DFT results

compound	space group	case	method	remark	result	measured
otherwise H-covered Si(110)	-	band of the umbrella of SiH3 bonded to Si (one mode per cell) at the reacting site after the step Si2H6(g) → Si2H5* + H* (at two bonded surface atoms (bare Ge and bare Ge)), 1.3 nm² cell	rev-vdW-DF2	not checked against measurements; the product may have lower forms	out-of-plane IR intensity per cell 27 km/mol	-
L10 PdZn	-	r²SCAN geometry	LAK	-	average carrier speed at the Fermi level 12.4 ×10⁵ m/s	-
reaction Ru(acac)3(g) + 9/2 H2(g) → Ru(s) + 3 CH3CCH(g) + 3 C2H2(g) + 6 H2O(g)	-	acac: acetylacetonate	ωB97M(2) with measured sublimation enthalpies	the same calculation in ωB97M-V missed its lab check	heat of reaction at 298 K (ΔH) 9.41 eV	-
amorphous In-Ga-Zn-O (In:Ga:Zn = 2:2:1)	-	In atom (bonded to 5 O at 2.06 to 2.23 Å), undefected host, quenched structure no. 4	r2SCAN with semicore states	such values missed their lab check, which had only other elements; a learned potential made the glass; the sign means little, as η is near 1	nuclear quadrupole interaction constant C_Q(¹¹⁵In) 169 MHz	-
H loss from ZrHF⁺ to give ZrF⁺ in the gas phase	-	-	ωB97M-V//ωB97X-D3(BJ)	not checked against measurements	energy of dissociation at 0 K 2.77 eV	-
reaction H2O2 + SiH(GeH3)3 → H2O + SiH(GeH3)2(OGeH3) in aqueous solution	-	purely implicit solvation in pure water, undissociated molecules at 1 M	r2SCAN-D4/SMD//B3LYP-D4	checked against only a few measurements	Gibbs free energy of reaction at 25 °C -397.8 kJ mol⁻¹	-
monoclinic HfO2 (space group P21/c) in which yttrium substitutes for 6.25% of the cations, filling one by one consecutive cation layers normal to b of the polar phase, and 1.56% of the oxygen sites are left empty to compensate	-	Hf30Y2O63 periodic cell, no epitaxial constraint, relaxed lattice	r2SCAN+rVV10	-	pseudocubic short-axis length 5.114 Å; intermediate pseudocubic lattice parameter 5.196 Å; longest pseudocubic lattice parameter 5.280 Å	-
Pb	Fm-3m	(332) facet, miscut from (111), without reconstruction	r2SCAN+rVV10 on rescaled PBEsol geometries	not checked against measurements	WF 3.85 eV	Pb (Fm-3m): work function = 4.18 eV
interstitial S solute at the asymmetric 52.2° Σ75 (3 -4 0)/(2 -11 10) boundary in fcc Cu	-	site ranked 45 of 62 by stability with a machine-learned interatomic potential (1 = most stable), 1.04 solute atoms/nm²	RPBE	not checked against measurements; the solute changed the boundary's structure	segregation energy vs. lowest-energy bulk site in Cu (E_seg < 0: bound) -0.21 eV	-
cleavage of fluorine from surface-bound SiClF3, with SiClF2 and F both staying adsorbed, on Mo3Si(110) terminated by silicon	-	-	optB88-vdW//rev-vdW-DF2	not checked against measurements	energy change of the surface reaction, each species adsorbed on its own -0.71 eV	-
aqueous oxidation of the Si-H bond of Si(SiH3)3-H (a cluster model of silicon) by H2O2 with H3O⁺	-	+3 explicit H2O, [preassociated etchant] = 1 M, one-step oxidation	ωB97M-V/C-PCM//B3LYP-D4	this method missed its lab check; probably too high, as this functional overestimates saddles with a long O-O bond	free energy of activation relative to isolated reactants at 25 °C for silicon–oxygen and hydrogen–oxygen bond formation with silicon–hydrogen and oxygen–oxygen bond cleavage and transfer of 2 H 137.3 kJ mol⁻¹	-
bare Ru(0001) versus amorphous SiO2 with 4.1 OH per nm²	-	initial uptake of (ethylcyclopentadienyl)(pyrrolyl)ruthenium after the inhibitor bis(dimethylamino)dimethylsilane (100 Pa; a full layer wherever it stays), precursor at 10 Pa	transition-state theory on optB88-vdW//r2SCAN+rVV10 (no better than guessing on published processes)	r2SCAN+rVV10 missed its lab check on sticking probabilities; first steps on ideal surfaces, not a film's selectivity; one patch of a glass that a learned potential made; the slab has a lower form; this approach missed its lab check on selectivity; uptake on Ru(0001) may be too high; uptake on SiO2 is rough	decadic logarithm of the uptake rate ratio r(Ru(0001))/r(SiO2) at 150 °C -1.0; decadic logarithm of the uptake rate ratio r(Ru(0001))/r(SiO2) at 250 °C -1.9; decadic logarithm of the uptake rate ratio r(Ru(0001))/r(SiO2) at 350 °C -2.4	-
decomposition of surface-bound CH3NH to CH3N* and H* on Ru/Si-terminated CsCl-type RuSi (110)	-	-	rev-vdW-DF2	this method missed its lab check	activation energy (E_a) relative to the adsorbed reactant state 0.90 eV	-
gas-phase reaction Si(NHMe)(OMe)3 → SiH(OMe)3 + HN=CH2	-	-	PBE0-D3(BJ)	not checked against measurements	reaction enthalpy at 298 K 191.6 kJ mol⁻¹; reaction entropy at 298 K and 1 bar 164 J/(mol K)	-
amorphous MoO3 with 4.1 OH per nm² (a model of molybdenum's native oxide)	-	reaction O-H* + Hf(NMe2)4 → O-Hf(NMe2)3* + HNMe2 (Hf(NMe2)4 = tetrakis(dimethylamido)hafnium) at a full inhibitor layer of butanethiol (bound by BuSH + OH* → C4H9S* + H2O; 4.1 per nm²), less one molecule per cell,, 1.46 nm² cell	r2SCAN+rVV10	not checked against measurements; one patch of a glass that a learned potential made	ΔE_r for forming the adsorbed products from the non-interacting reactants -2.46 eV; reaction energy between isolated reactants and isolated products -1.23 eV	-
freestanding (111)-oriented ZrO2 thin film 2 cation layers thick, cut from the ferroelectric orthorhombic Pca2_1 phase	-	c-axis polarization, 4 H2O added to each side of the slab, in-plane cell area 46 Å²	one-shot HSE06 on r2SCAN+rVV10 orbitals and geometries	not checked against measurements	E(parent bulk) − E(monoclinic P21/c bulk) 62.4 meV per cation	-
H3O⁺-promoted hydrolysis of the Si–N bond of the Si3N4 model cluster Si(OH)3-NHSiH3 in water	-	3 extra explicit H2O, [etchant] = 1 M, associative pathway	PBE0-D3(BJ)/SMD//B3LYP-D4	this method missed its lab check; the change with temperature is unreliable; ωB97M-V's Si-N barriers are far below those from measured etch rates	lg(k/s⁻¹) per bond from Eyring theory at 80 °C and c(etchant) = 1 mol/L 4.7; lg(k/s⁻¹) per bond from Eyring theory at 160 °C and c(etchant) = 1 mol/L 4.2	-
H-terminated Ge(100)-(2×1), one H per surface dimer atom	-	reaction Ge-H* + SiH3Cl → Ge-SiH3* + HCl, A = 1.28 nm², P = 10 Pa	transition-state theory on rev-vdW-DF2//r2SCAN+rVV10	this method missed its lab check on sticking probabilities; with estimated vibrations	log10 of the surface reaction rate constant relative to the adsorbed state, k in s⁻¹, T = 250 °C -1.6	-
methylated amorphous SiO2 (a model of SiOCH), with 2.8 Si-CH3 and 1.4 OH per nm²	-	reaction O-H* + HfCp(NMe2)3 → O-Hf(C5H5)(NMe2)2* + HNMe2 (HfCp(NMe2)3 = (cyclopentadienyl)tris(dimethylamido)hafnium), 1.45 nm² cell, gas at 10 Pa	transition-state theory on HSE06-D3(BJ)//r2SCAN+rVV10	r2SCAN+rVV10 missed its lab check on sticking probabilities; one patch of a glass that a learned potential made; the slab may have a lower form	Arrhenius activation energy of the reaction from the adsorbed state at 250 °C 0.11 eV; log10 of the surface reaction rate constant relative to the adsorbed state, k in s⁻¹, T = 250 °C 11.4; base-10 logarithm of the reverse rate coefficient in s⁻¹ at 250 °C 3.2; log10 of the reactive sticking probability at 250 °C 0.0	-
amorphous Al2O3 surface bearing 7.2 OH groups per nm²	-	MoO2Cl2 adsorbed on a full inhibitor layer of ethanol (bound by EtOH + OH* → C2H5O* + H2O; 5.4 per nm²), in-plane cell area 1.11 nm²	transition-state theory on optB88-vdW//r2SCAN+rVV10	not checked against measurements; one patch of a glass that a learned potential made; the slab has a lower form; with estimated vibrations	Arrhenius activation energy of molecular desorption at 400 °C 0.90 eV; log10 of the rate constant for non-dissociative desorption in s⁻¹ at 250 °C 9.5; log10 of the rate constant for non-dissociative desorption in s⁻¹ at 400 °C 11.4; log10 of the rate constant for non-dissociative desorption in s⁻¹ at 550 °C 12.7	-
interstitial hydrogen near the interface between amorphous Al2O3 and the underlying amorphous SiO2	-	1.5 Å inside a-SiO2 from interface 2, coordinated by 1 O (q = +1) or 1 Al (q = -1)	TASK	one site in one model; shallow levels aren't counted	equilibrium trap charge state with E_F at E_v of a-Al2O3 1 e; thermodynamically stable charge state for E_F at the a-Al2O3 CBM -1 e	-
the gas-phase oxidative addition WCp2 + CH3OH → WH(CH3O)Cp2	-	-	PBE0-D3(BJ)//ωB97X-D3(BJ)	the same calculation in ωB97M-V missed its lab check on transition metals' reaction enthalpies; strong spin-orbit coupling is left out	enthalpy of reaction at 298 K -147.7 kJ mol⁻¹	-
the gas-phase dissociation NiCl2(cod)⁺ (rearranged) → NiCl2⁺ + cod	-	cod: 1,5-cyclooctadiene	ωB97M-V//ωB97X-D3(BJ)	not checked against measurements; spin-contaminated; a ground state's spin is unsure	energy of dissociation at 0 K 4.18 eV	-
zinc-blende SiC (3C, F-43m) with 6.25% Bi substitution on the C sublattice (3.0×10²¹ dopants/cm³)	-	neutral dopants in a periodic supercell, undoped r2SCAN lattice parameters, without SOC	TASK on r2SCAN geometries	not checked against measurements	Fermi energy measured from the bottom of the conduction band in the dopant-free host with as many added electrons and a uniform neutralizing background 1.040 eV	-